First-principles data

HSEsol predicts that Ru₄LaSb₁₂ (Im3̄) (remark: perhaps far from converged in the k-mesh) has an elastic constant C33 of 236 GPa, an elastic constant C44 of 48.0 GPa and an elastic constant C66 of 48.0 GPa.